CH3NH2 surface species on a CoSi2(111) slab with silicon termination; optB88-vdW//rev-vdW-DF2 (remark: the same calculation in rev-vdW-DF2 missed its lab check); E_ads (negative if bound) -1.15 eV; formation energy relative to CH4(g), NH3(g) and H2(g) -0.12 eV
InGaZnO4 quenched into the amorphous state at 270 K ps⁻¹, Ga atom (bonded to 4 O; 3.46 Å from the defect) at interstitial H (charge -1; as H on metal; nearest metals Zn at 1.7 Å, In at 1.9 Å, Ga at 2.9 Å, In at 3.1 Å and Ga at 3.5 Å); HSE06 on r2SCAN geometries (remark: such values missed their lab check; a learned potential made the glass; usually not the lowest form at this charge; includes a lasting rearrangement of the glass); ⁷¹Ga quadrupole coupling constant (C_Q) -16.3 MHz
Ru(0001), with a quarter layer of O in hcp hollows (2×2), C atom (bonded to 3 H and N; one of 2 alike) of intact adsorbed 1,3-dimethylimidazol-2-ylidene, coverage 0.99 per nm²; PBEsol ΔSCF on r2SCAN+rVV10 geometries (remark: not checked against measurements; a bond of the surface opens); core-level C 1s binding-energy shift (relative to C bonded to 3 H and N in gaseous IMe, after adding the adsorbate-free surface's work function) -0.33 eV
water attack on the SiN_x model cluster Si(OH)3-NHSi(OH)3 in the aqueous phase with rupture of the Si–N bond, pure water, 3 explicit water molecules added, via the associative pathway; ωB97M-V/C-PCM//B3LYP-D4 (remark: this method missed its lab check; the change with temperature is unreliable; ωB97M-V's Si-N barriers are far below those from measured etch rates); log10 of the per-bond transition state theory rate in s⁻¹ at 80 °C in pure H2O -1.1; log10 of the per-bond transition state theory rate in s⁻¹ at 160 °C in pure H2O -0.6
non-crystalline Al2O3 with 7.2 surface OH groups per square nanometer, reaction O-H* + MoCl5 → O-MoCl4* + HCl at a full inhibitor layer of HCOOH (bound by HCOOH + OH* → CHO2* + H2O; 4.5 per nm²), in-plane cell area 1.11 nm²; rev-vdW-DF2//r2SCAN+rVV10 (remark: not checked against measurements; an unconfirmed saddle; one patch of a glass that a learned potential made; other bonds change too; the slab has a lower form); ΔETS (vs. separated reactants) 1.06 eV; transition-state energy relative to the adsorbed state 2.26 eV; ΔETS, inhibited minus uninhibited surface, each at its best site 2.08 eV
the gas-phase reaction Hf(CH3O)(MeCp)2(CH3) + B(OH)(OSiH3)2 → Hf(OB(OSiH3)2)(MeCp)2(CH3) + CH3OH, second reactant: a molecular model of boron's hydroxyl; surface modeled: silica; transition-state theory with Eckart tunneling on r2SCAN-D4//ωB97X-D3(BJ) (remark: not checked against measurements; overstated, as the saddle lies below the reactants); log₁₀ of the second-order rate constant (cm³ molecule⁻¹ s⁻¹) in the infinite-pressure limit at 100 °C -16.6; log₁₀ of the second-order rate constant (cm³ molecule⁻¹ s⁻¹) in the infinite-pressure limit at 200 °C -16.8; log₁₀ of the second-order rate constant (cm³ molecule⁻¹ s⁻¹) in the infinite-pressure limit at 300 °C -16.9; log₁₀ of the second-order rate constant (cm³ molecule⁻¹ s⁻¹) in the infinite-pressure limit at 400 °C -17.0
tetragonal (P42/nmc) ZrO2 with Ga on 3.12% of the cation sites, Sc on 3.12% of the cation sites and compensating vacancies on 1.56% of the O sites, stress-free, one quasi-random Zr30GaScO63 cell; HSE06 on r2SCAN+rVV10 geometries (remark: not checked against measurements); offset of the highest occupied level from that of the polar Pca2_1 phase, aligned at the anions -0.14 eV; ΔE_CBM vs polar Pca21 phase (anion alignment) 0.43 eV
Si–O bond cleavage in SiF3-OSiH3 (a cluster model of SiO2) by NH2O⁻ in aqueous solution, 3 additional explicit water molecules, 1 M etchant, associative mechanism; PBE0-D3(BJ)/SMD//B3LYP-D4 (remark: this method missed its lab check); relative Gibbs energy of the pre-reactive complex (25 °C, separated reactants as zero) 49.1 kJ/mol; G_rel of the 1st intermediate (adduct, T = 25 °C, referenced to separated reactants) -41.1 kJ/mol; ΔG(separated reactants → TS2) for Si–O bond formation with transfer of H at 25 °C -19.8 kJ/mol; Gibbs energy ΔG of the 2nd intermediate (addition complex) relative to the infinitely separated reactants at 25 °C -76.1 kJ/mol; ΔG(TS3, Si–N cleavage) vs. separated reactants at 25 °C -44.7 kJ/mol; free energy of adduct intermediate IM3 with respect to the isolated reactants at 25 °C -77.2 kJ/mol
gaseous tetrakis(trifluorophosphine)platinum (Pt(PF3)4), Pt atom (bonded to 4 P), free molecule; RPBE ΔSCF on r2SCAN+rVV10 geometries (remark: its lab check passed, but lacked some of these elements; less sure for a transition metal in a compound); core-level Pt 4f7/2 binding-energy shift (relative to Pt bonded to 8 C in gaseous Pt(MeCp)Me3) 1.49 eV
free-standing Hf0.5Zr0.5O2 slab (parent phase: tetragonal P42/nmc, orientation: (101), cation layers: 6), indices based on a 3.6 × 3.6 × 5.2 Å unit cell, layered Hf/Zr ordering, 2 adsorbed H2O per face, 45 Å² surface cell; r2SCAN+rVV10 (remark: not checked against measurements; sensitive to the arrangement of H); mean M–(μ_3-O) bond distance on the face with the higher vacuum energy level 2.14 Å; mean Bader charge on O atoms coordinated to 3 cations on the higher-vacuum-level face -1.32 e; mean M–(μ_4-O) bond distance on the face with the higher vacuum energy level 2.26 Å; mean Bader charge on O atoms coordinated to 4 cations on the higher-vacuum-level face -1.35 e; average bond length of OH bonded to 1 cation on the surface with the higher vacuum level 2.01 Å; mean QTAIM charge of OH bonded to 1 cation at the surface with the higher vacuum energy level -0.66 e
gaseous BH2(OtBu); PBE0-D3(BJ); permanent dipole moment 1.93 D; HOMO level -8.14 eV; theoretical E_gap (HOMO-LUMO) 7.78 eV; ZPE 388.1 kJ/mol; standard absolute molar entropy, 298 K 347 J/(mol K); harmonic vibrational frequency of the most intense IR band 1408 cm^-1
non-crystalline Ga-Zn oxide of metal composition Ga:Zn = 1:2, interstitial H (charge 0; as H on metal; nearest metals Zn at 1.8 Å, Zn at 1.8 Å, Zn at 2.0 Å, Zn at 2.6 Å and Ga at 2.8 Å); HSE06 on r2SCAN geometries (remark: not checked against measurements; a learned potential made the glass; the structure isn't a minimum in HSE06; this form is never the stable one in HSE06); square root of the second central moment of the full EPR spectrum due to In, Ga and H hyperfine interactions 12.7 mT; rms EPR linewidth ΔB_rms (whole pattern, In, Ga and H hyperfine structure, top-contributing nucleus left out) 0.9 mT; spin participation ratio (as a fraction of a cell of about 160 atoms) 0.054